Crystal; Space group; System; Theory; Remark; Result
ScNiSn; F-43m, #216; (110) face, slab thickness = 8.6 Å; r2SCAN; -; surface energy 1.4 J/m²
Mn4CuAl5; P4/mmm, #123; (110) face, slab thickness = 5.8 Å; r2SCAN; doubtful; surface energy 1.6 J/m²
MnAuAg; I4mm, #107; -; LDA; -; net moment 1.3 μB per atom
Pt8Ge; I4/mmm, #139; (100) face, slab thickness = 8.3 Å; HSE06; -; density of states within about 0.2 eV of the Fermi level 0.738 states/eV per atom
Pd4Cu3Ga2; -; (10-10) surface slab, ~7 Å thick, indexed on the ordered crystal's axes, outermost Cu replaced by Zn; PBEsol; -; calculated band gap 0.0 eV
Mg3Cu2Zn2P4; P-3m1, #164; -; r2SCAN; -; density of states within about 0.4 eV of the Fermi level 0.050 states/eV per atom
LaNiCu2; P-1, #2; (001) face, slab thickness = 6.0 Å; HSE06; doubtful: it includes the strain energy of another functional's geometry; surface energy 1.2 J/m²
Ga4GeSb2Te; I-42m, #121; -; r²SCAN+SOC; doubtful: the gap is so narrow that the bands may be inverted; mean electron mass 0.02 electron masses
KClF2; R-3m, #166; -; PBEsol; -; volume 23 Å³ per atom
La4YGa5; P4/mmm, #123; (101) face, slab thickness = 10.8 Å; LDA; -; work function 3.4 eV
ordered Nb2WSi0.5Ge1.5; Amm2, #38; -; HSE06; -; calculated band gap 0.0 eV
BaZnSe2; P42/m, #84; substitutional In on the Zn site, 1 of 8 replaced; r²SCAN+rVV10; -; "calculated widest gap near the Fermi level 1.627 eV; calculated gap between filled and empty levels 0.089 eV"